Computed values

Compound; Symmetry; System; measured; Functional; Remark; Result
zinc oxide (ZnO); Pm-3n; -; "ZnO (P63mc): band gap = 3.44 eV (0 K); ZnO (zincite, P63mc): density = 5.675 g/cm³ (at STP)"; HSE; -; "calculated least direct gap 2.68 eV; density 4.62 g/cm³; energy above competing phases 70 meV/atom"
CuNbF8; P-1; (001)-oriented surface; -; r2SCAN+rVV10; -; "semilocal ionisation energy 10.33 eV; semilocal electron affinity 8.37 eV"
silver metavanadate (AgVO3); R3m; -; -; r2SCAN+U; -; net moment 0.00 μB/atom
SrCaCuO2I2; P4nc; -; -; r2SCAN+U+rVV10; -; "depth of a free layer's highest filled level below the vacuum's 6.55 eV; step in the vacuum level across a free layer 0.14 eV; calculated excess of a free layer's band gap over the crystal's -0.04 eV; net moment of a free layer 0 μB per nm²; exfoliation energy 10.9 meV/Å²"
MgTi3C2N2; R-3m; -; -; r²SCAN; -; energy of formation -1.26 eV/atom
Cs8Mg3Cd9Te4S12; Pc; -; -; r2SCAN+rVV10; -; "density 4.53 g/cm³; energy above competing phases 35 meV/atom; cohesive energy 3.09 eV/atom"
Mg13Al2O16; C2/m; (111)-oriented surface; -; r²SCAN; may be polar; surface energy 1.29 J/m2
Si2O3Cl2; R-3; -; -; HSE; -; calculated least direct gap 7.32 eV
YB2C2; Pbam; (001)-oriented surface; -; r²SCAN; -; work function 2.89 eV
NaLiMgSiTe4; Pc; -; -; r2SCAN+rVV10; -; energy of formation -0.72 eV/atom
orthorhombic lanthanum scandate; -; -; -; GGA-PBEsol; -; "shear modulus 83 GPa; Young's modulus 215 GPa"
Pa2CuAu3; P6/mmm; -; -; r²SCAN; -; bulk modulus 135 GPa
Li3Sb(OH)6Cl2; P63mc; -; -; r2SCAN+rVV10; -; net moment 0.00 μB/atom
pyrochlore Lu2Ti2O7; Fd-3m; -; -; HSE; -; volume 11.3 Å³/atom
Ni9Pt28; R-3; -; -; r²SCAN; the magnetic order is undecided; net moment 0.33 μB/atom
Cr2GeO5; C2/c; -; -; HSE; -; "calculated least direct gap 4.32 eV; calculated band gap with spin-orbit coupling 4.29 eV"